Computed values

* D022 hafnium trialuminide: PBEsol with spin–orbit coupling T_c (μ* = 0.10) 0.00 K, T_c (μ* = 0.16) 0.00 K
* TaAg3Se4 (space group #215): r2SCAN+rVV10 √⟨u²⟩ per Cartesian component for Ag at 0 K 0.053 Å, √⟨u²⟩ per Cartesian component for Ta at 0 K 0.034 Å, √⟨u²⟩ per Cartesian component for Se at 0 K 0.047 Å
* Mn2MgF6 (space group #136): r2SCAN+U mean Mg on-site force constant 185 N/m, mean Mn on-site force constant 168 N/m, mean F on-site force constant 104 N/m
* LuYO2(O2) (space group Cm): r2SCAN phonon contribution to the Helmholtz free energy (T = 50 K) 64 meV per atom, phonon contribution to the Helmholtz free energy (T = 100 K) 62 meV per atom, phonon contribution to the Helmholtz free energy (T = 200 K) 54 meV per atom, phonon contribution to the Helmholtz free energy (T = 298 K) 37 meV per atom, phonon contribution to the Helmholtz free energy (T = 600 K) -50 meV per atom, phonon contribution to the Helmholtz free energy (T = 1000 K) -222 meV per atom
* GaMnSe3 (space group #62), T/K = 600: r2SCAN (remark: metallic, and in good metals electrons carry most of the heat; the lattice part leaves out scattering by electrons, so may be too high) lattice thermal conductivity along the a axis within a single 100 nm grain 0.53 W/mK, b-axis lattice thermal conductivity of a single 100 nm grain 1.7 W/mK, c-axis lattice thermal conductivity of a single 100 nm grain 0.45 W/mK
* GdNa2Cl5 (space group #62): r2SCAN E_hull 8 meV per atom, atomisation energy per atom 3.93 eV atom⁻¹, mass per unit volume 3.33 g cm⁻³
* CoSr2N2 (space group #139): r2SCAN and HSE06 static dielectric constant ε_0 15.2
* NaLi3Si6 (space group Pnma): r2SCAN phonon band centre 273 cm⁻¹, Debye temperature from the mean phonon frequency 523 K, largest gap in the phonon spectrum 0 cm⁻¹, zero-point energy (ZPE) 50.7 meV per atom, c_v at 298 K 1.00 J g⁻¹ K⁻¹
* calcium orthoplumbate (space group #55): r2SCAN static dielectric constant ε_0 13.6
* lithium fluoroborate (space group #152), electron carriers: r2SCAN with spin–orbit coupling thermoelectric power (TEP) at 600 K with doping of 1e+18 per cubic centimetre -539 μV K⁻¹, thermoelectric power (TEP) at 600 K with doping of 1e+19 per cubic centimetre -343 μV K⁻¹, thermoelectric power (TEP) at 600 K with doping of 1e+20 per cubic centimetre -160 μV K⁻¹, thermoelectric power (TEP) at 600 K with doping of 1e+21 per cubic centimetre -42 μV K⁻¹
* CaAlSiO4F (space group C2/c), holes: r2SCAN with spin–orbit coupling thermoelectric power (TEP) at 600 K with doping of 1e+18 per cubic centimetre 783 μV K⁻¹, thermoelectric power (TEP) at 600 K with doping of 1e+19 per cubic centimetre 585 μV K⁻¹, thermoelectric power (TEP) at 600 K with doping of 1e+20 per cubic centimetre 388 μV K⁻¹, thermoelectric power (TEP) at 600 K with doping of 1e+21 per cubic centimetre 204 μV K⁻¹
* Cd2P3Cl (space group C2/c), holes: r2SCAN with spin–orbit coupling thermoelectric power (TEP) at 900 K with doping of 1e+18 per cubic centimetre 659 μV K⁻¹, thermoelectric power (TEP) at 900 K with doping of 1e+19 per cubic centimetre 461 μV K⁻¹, thermoelectric power (TEP) at 900 K with doping of 1e+20 per cubic centimetre 270 μV K⁻¹, thermoelectric power (TEP) at 900 K with doping of 1e+21 per cubic centimetre 112 μV K⁻¹
* Y2Sr3Ge3O12 garnet: r2SCAN ω_LO,max 769 cm⁻¹
* ScMgYSe4 (space group #74): r2SCAN+rVV10 average volume per atom 26.2 Å^3/atom
* Sr5BaTe6 (space group #12), electron carriers: HSE06 with spin–orbit coupling maximum power factor divided by relaxation time at 300 K 10 ×10¹⁰ W/(m K² s), maximum power factor divided by relaxation time at 600 K 26 ×10¹⁰ W/(m K² s), maximum power factor divided by relaxation time at 900 K 44 ×10¹⁰ W/(m K² s)
* bismuth(III) sulfide (space group #12): HSE06 with spin–orbit coupling lowest principal conductivity over scattering time at 300 K without doping 8.5e-06 ×10¹⁸ per Ω m s, lowest principal conductivity over scattering time at 600 K without doping 0.0085 ×10¹⁸ per Ω m s, lowest principal conductivity over scattering time at 900 K without doping 0.097 ×10¹⁸ per Ω m s
* Na4SnSe4 (space group P-421c): r2SCAN and r2SCAN+rVV10 largest linear electro-optic coefficient 2.71 pm/V, (n³r)_max 25.3 pm/V, max. EO figure of merit n³r/ε_r (ε_r parallel to the field) 3.05 pm/V
* Nb6Ba3Si4O26 (space group #189): r2SCAN E_f -3.10 eV atom⁻¹
* BaH2TeO2F4 (space group #31): r2SCAN maximum squared thickness-shear coupling factor 4.1 %, largest effective transverse piezoelectric coefficient of a clamped film 0.41 C/m², max. energy harvesting FoM 2.7 GPa
* zinc hexafluoroarsenate (space group #2), T/K = 300: r2SCAN+rVV10 κ_L 1.4 W/mK, k_L (no isotope scattering) 1.4 W/mK, lattice contribution to the thermal conductivity with 100 nm grains 1.3 W/mK, thermal diffusivity of the lattice 0.52 mm²/s, volumetric specific heat at constant volume 2.74 MJ/(m³ K), heat-capacity-weighted relative anharmonic linewidth (% of phonon frequency) 3.4
* TaNiB2 (space group Pnma): r2SCAN phonon cutoff frequency 776 cm⁻¹, phonon band centre 400 cm⁻¹, Debye temperature from the mean phonon frequency 767 K, largest gap in the phonon spectrum 115 cm⁻¹, zero-point energy (ZPE) 74.4 meV per atom, c_v at 298 K 0.275 J g⁻¹ K⁻¹
* cubic tricobalt tetroxide: r2SCAN+U centroid of the Co-projected phonon DOS 312 cm⁻¹, centroid of the O-projected phonon DOS 535 cm⁻¹
* CdHg2MgS4 (space group #121), T/K = 300: r2SCAN+rVV10 heat-carrier mean free path (median) 6.2 nm, median group velocity v_g of the heat carriers 1.4 km/s, median lifetime of the phonons responsible for heat conduction 4.3 ps
* Ca4Ti4O11 (space group Pm): r2SCAN+U net spin moment 0.00 μB per atom